In3Ga2Sb5 (P4/mmm)
functional: GGA-PBEsol
lattice constant a: 3.636 Å
lattice constant c: 18.67 Å
density: 7.351 g/cm³
mean distance to the nearest neighbour: 3.121 Å

Ag$_{5}$Li$_{4}$ (I4/mmm)
functional: GGA-PBEsol
volume: 17.1 Å³ per atom

Rh$_{2}$NiCuAl$_{4}$ (Amm2)
functional: r²SCAN
bulk modulus: 183 GPa

Hf2SSe3 (P3m1)
functional: PET-OMat-S+D3(BJ) (machine-learned potential)
bulk modulus: 40 GPa

Fe3Ir3Co8 (Cmmm), +3% uniaxial strain along [010]
functional: r²SCAN
density of states within about 0.4 eV of the Fermi level: 0.716 states/eV per atom
spin polarisation near the Fermi level: -46.23 %
largest spin moment on one atom: 3.141 μB
energy relative to the unstrained cell: 5.163 meV/atom
uniaxial stress, positive in tension: 4.697 GPa

GdZnSi (P-6m2)
functional: HSE
volume: 20.3 Å³ per atom

Sr$_{2}$NiO$_{3}$F (P4/nmm)
functional: GGA-PBEsol
net moment: 0.14 μB per atom

C$_{6}$H$_{15}$N$_{3}$O$_{7}$ (P2$_{1}$)
functional: rVV10
remark: without LO-TO splitting
top optical phonon: 3307 cm⁻¹

Y$_{2}$Ag$_{2}$Al$_{3}$ (C2/m)
functional: PET-OMat-S (machine-learned potential)
bulk modulus: 77 GPa

SrIn$_{5}$O$_{8}$ (F$\bar{4}$3m)
functional: MACE-MPA-0 (machine-learned potential)
energy of formation: -1.85 eV per atom

SiSb$_{4}$Te$_{7}$ (P$\bar{3}$m1), under biaxial strain of +2.4% in the (0001) plane
functional: r²SCAN
calculated smallest direct gap: 0.258 eV

CGeSi3 (C2/m), at 16 GPa
functional: GGA-PBEsol
lattice constant a: 10.97 Å
lattice constant b: 3.023 Å
lattice constant c: 9.243 Å
density: 4.042 g/cm³
mean distance to the nearest neighbour: 1.970 Å
shortest distance from Ge to its first shell of neighbours: 1.969 Å

ZrVF$_{6}$ (I4/mmm)
functional: GGA-PBEsol
largest spin moment on one atom: 2.535 μB

MoRh$_{2}$Pt (Pmm2), uniaxial strain ∥ [010]: +2.25%, transverse dimensions constant
functional: r²SCAN
calculated band gap: 0.00 eV

Ba$_{2}$ZnMg (Imm2), in the unit cell of Ba$_{2}$ZnAl
functional: r²SCAN
mean distance to the nearest neighbour: 3.082 Å
mean distance from the Mg site to its 2 nearest neighbours: 2.695 Å

Sc8Pt4Cu2ZnCd (P2/m), -0.8% biaxial strain in the (001) plane
functional: optPBE-vdW
calculated band gap: 0.00 eV